DFT results

r2SCAN+rVV10 predicts that the reaction S (adatom) + Sb (top layer) → S (top layer) + Sb (adatom) (incorporation of an adatom) on clean Si(001)-(2×1) surface with Sb as the topmost atomic layer (periodic surface cell, 2.36 nm²) has a ⟨r⟩ of the S–host bonds with S in the adatom position of 2.46 Å and a mean sulfur–host bond length with sulfur in the outermost layer of 2.33 Å.

r2SCAN meta-GGA predicts that an O atom (bonded to 3 Ga; 3.93 Å from the defect) at interstitial H (charge -1; as H on metal; nearest metals Zn at 1.7 Å, Zn at 1.8 Å, Ga at 3.3 Å, In at 3.5 Å and In at 3.6 Å) in amorphous InGaZnO4 of low density (5.24 g/cm³) (remark: such values missed their lab check; a learned potential made the glass; usually not the lowest form at this charge; includes a lasting rearrangement of the glass) has a ¹⁷O C_Q of 5.16 MHz and an electric-field-gradient (EFG) asymmetry η of 0.47.

RPBE//r2SCAN+rVV10 predicts that the reaction 1/2 Cl2(g) → Cl(surface) on Cl-passivated Si(111) slab, one Cl per top Si atom, with 1.7 Cl per square nanometre adsorbed on it (1.15 nm^2 surface supercell) (remark: r2SCAN+rVV10 missed its lab check on metals; a rebuilt layer, which a real surface needn't reach) has a mean reaction energy between zero coverage and this coverage of 0.12 eV.

ωB97M-V//r2SCAN+rVV10 gives the reaction C4H11O3Si* + H* → C4H10 + H2O3Si* at a full inhibitor layer of butyltrihydroxysilane (bound by Si(nBu)(OH)3 + NH2* → SiC4H11O3* + NH3; 3.4 per nm²) on a-Si3N4 with 4.3 NH2/nm² and 4.3 NH/nm² (simulation cell cross-section 1.16 nm²) (remark: r2SCAN+rVV10 missed its lab check on layers' densities and losses; its edge-sharing tetrahedra may be unusually reactive; one patch of a glass that a learned potential made; the slab has a lower form) an activation barrier of 3.21 eV, a ΔE_rxn to the adsorbed products of -0.28 eV, a reaction energy to the separated products of 0.04 eV and a by-product desorption energy of 0.32 eV.

ωB97M-V/SMD//B3LYP-D4 with no outer waters gives [Cr(C2H4O7P2)(H2O)4]⁻(aq) (octahedral, quartet, ligand bound by 2 phosphoryl O, protonated at alcohol O; ligand, in any protonation state: 1-hydroxyethane-1,1-diphosphonate) an IAO charge on Cr of 1.52 e, an intrinsic atomic orbital charge on the 1-hydroxyethane-1,1-diphosphonate ligand of -2.98 e, an average IAO charge per water ligand of 0.12 e, a charge of the most positive hydrogen atom in the intrinsic atomic orbital basis of 0.443 e and an atomic spin population of chromium of 2.91.

HSE06 hybrid DFT predicts that a vacancy–Cl defect pair (V_O–Cl_O) in monoclinic zirconium oxide (space group P2_1/c, no. 14) (most stable geometry for each charge state) (remark: not checked against measurements) has a lowest principal value of the defect elastic dipole, q = +1, Fermi energy at the valence-band maximum (expansion positive) of 0.6 eV, an intermediate principal value of the elastic dipole tensor (positive = expansive) for charge state +1, Fermi level at the VBM of 14.2 eV and a maximum eigenvalue of the elastic dipole tensor Pij for q = +1 and EF = E_VBM (positive = expansive) of 17.2 eV.

ωB97M-V//ωB97X-D3(BJ) gives a gas-phase ligand-exchange intermediate (reactants RhCl(CO)2 + Zn(C2H5)2, products Rh(C2H5)(CO)2 + Zn(C2H5)Cl) (singlet, both breaking and forming bonds present) (remark: not checked against measurements) an enthalpy minus the summed enthalpies of the isolated reactants, all at 298 K of -160.0 kJ mol⁻¹.

LDA on r2SCAN+rVV10 geometries predicts that Al_Zn at the 180° (10-10) domain wall in wurtzite ZnO (zigzag inversion domain boundary (IDB*), charge state q = +1, one defect per 101 Å² of wall, planar wall motion) (remark: not checked against measurements; uncorrected for its images' field, which can attract the wall) has a migration barrier for the domain-wall step through the defect, easier direction of 1.437 eV, a domain-wall step barrier through the defect, harder direction of 1.586 eV, a highest overall energy barrier for domain-wall motion past the defect in the easier direction of 1.708 eV and an overall migration barrier of the domain wall past the defect in the harder direction of 1.709 eV.

a mean-field microkinetic model on rev-vdW-DF2 (worse than guessing on published processes) gives thermal ALD of IrAl on Al/Ir-terminated IrAl(110) from Ir(acac)(CO)2, then AlH3(N(CH3)3) (doses: 10 Pa for 2 s then 100 Pa for 10 s, with 5 s purges, acac: acetylacetonate) (remark: this model missed its lab check; growth from the precursor alone may be false; the model has no sink for the precursor's carbon, so any that stays limits growth; by-products leave only because the model's crowding weakens their binding; the cycles deposit an excess of the co-reactant's metal, off the film's composition, with solid Al2O3 favoured; the co-reactant alone keeps depositing its own metal) a net growth per cycle of aluminum at a deposition temperature of 300 °C of 160000 atoms/nm² and a net growth per cycle of iridium at a deposition temperature of 300 °C of 1.0 atoms/nm².

PBE0-D3(BJ)//ωB97X-D3(BJ) predicts that the polar dissociation of an isolated YCl3(CO) molecule to YCl2(CO)⁺ and Cl⁻ by electron impact (remark: not checked against measurements) has a thermochemical reaction threshold ΔE(0 K) of 8.01 eV.

harmonic transition-state theory on RPBE//rev-vdW-DF2 gives the reaction Ru(Me-amd)(CO)2* → Ru(CO)2* + Me-amd* on Ru(0001) (Me-amd: N,N'-dimethylacetamidinate) (remark: DFT didn't follow the whole path) a log10 k_fwd (s⁻¹) at 200 °C of 5.4, a log10 k_fwd (s⁻¹) at 300 °C of 7.0, a log10 k_fwd (s⁻¹) at 400 °C of 8.1 and a log₁₀(k_−1/s⁻¹), reverse step, per site with θ = 1 for each reacting adsorbate, T = 300 °C of 4.9.

HSE06-D3(BJ)//r2SCAN+rVV10 gives tetrakis(dimethylamido)hafnium adsorbed on a full inhibitor layer of bis(dimethylamino)dimethylsilane (bound by SiMe2(NMe2)2 + H* → SiC4H12N* + C2H7N; 2.0 per nm²) on a-TiO2 with an OH site density of 4.1 sites/nm² (simulation cell cross-section 1.46 nm²) (remark: not checked against measurements; one patch of a glass that a learned potential made) a molecular ΔE_ads (negative for binding) of -1.01 eV.